Computed values

MgZnO2 (Pmc21) with Ce on 3.12% of the Zn sites (6.6×10²⁰ cm⁻³), ordered alloy, periodic array of neutral dopants, at the undoped r2SCAN lattice, no spin-orbit coupling by r2SCAN meta-GGA (remark: not checked against measurements; its carriers are neither clearly free nor bound) → mean energy of the lowest majority-spin Ce f level in the conduction band (above the valence band edge) 3.15 eV, bottom of the lowest majority-spin Ce f level in the conduction band (above the valence band edge) 3.10 eV, top of the lowest majority-spin Ce f level in the conduction band (above the valence band edge) 3.19 eV, filling of the lowest majority-spin Ce f level in the conduction band 100 %, share on Ce of the lowest majority-spin Ce f level in the conduction band 85 %
cubic In2O3 (Ia-3) doped with 1.9×10²¹ cm⁻³ Ce (6.25% of the In sites), uncharged dopants in a regular array, each next to 6 oxygen atoms, r2SCAN lattice as before doping, point symmetry 2 at the dopant, SOC ignored by r2SCAN meta-GGA (remark: not checked against measurements; another form is close in energy, and other methods may prefer it; dopant states pin the Fermi level, so the carrier count is an estimate) → mean energy of the lowest majority-spin Ce f level in the conduction band (above the valence band edge) 2.94 eV, bottom of the lowest majority-spin Ce f level in the conduction band (above the valence band edge) 2.92 eV, top of the lowest majority-spin Ce f level in the conduction band (above the valence band edge) 2.95 eV, filling of the lowest majority-spin Ce f level in the conduction band 66 %, share on Ce of the lowest majority-spin Ce f level in the conduction band 97 %